DFT results

Q: What does HSE06+D3 give for a sheet of AuAlClBr3 (P1) (2 layers) (remark: doubtful)?
A: The ionisation energy is 7.61 eV.

Task: estimate the PBEsol result for the (010) surface of Ba2BiNbO6 (C2/m) (9.0 Å thick).
Answer: ionisation energy 4.33 eV

Task: estimate the HISS result for the (11-20) surface of ordered Hg0.4Zn0.6Se0.4Te0.6 (R3m) (8.6 Å thick).
Answer: ionisation energy 6.07 eV

Q: What does HSE06 give for the (11-20) surface of CsSrBiBr6 (P312) (11.5 Å thick)?
A: The ionisation energy is 7.25 eV.

Task: estimate the HSE06 result for V_Ta (q = 0) in a sheet of Ta2MoS5Se (simulation box of 36 atoms) (remark: doubtful).
Answer: ionisation energy 6.18 eV

Task: estimate the PBEsol result for the (001) surface of SrGeSe3 (C2/m) (14.1 Å film).
Answer: ionisation energy 5.01 eV

Task: estimate the LDA result for the (100) surface of RbCaCl3 (P4/mbm) (11.0 Å thick).
Answer: ionisation energy 7.25 eV

Q: What does LDA give for the (100) surface of Rb2PdN2O4Cl2 (Cmce) (7.6 Å thick)?
A: The ionisation energy is 5.40 eV.

Q: What does HSE06 give for the (100) surface of K2CdSnS4 (C2) (10.6 Å thick)?
A: The ionisation energy is 6.35 eV.

Task: estimate the HSE06 result for the (010) surface of AgGeSiP3 (Cm) (7.5 Å thick).
Answer: ionisation energy 5.68 eV

Q: What does HSE12s give for Vac_V (q = 0) in a sheet of VPO5 (simulation box of 28 atoms) (remark: doubtful)?
A: The ionisation energy is 8.82 eV.

Task: estimate the HSE06 result for the (11-20) surface of Mg2Pb3S3Se2 (R3m) (8.1 Å thick) (remark: doubtful: the cells may differ in a second way, such as a distortion that only some of them made, so their differences needn't come from the stated change).
Answer: ionisation energy 5.51 eV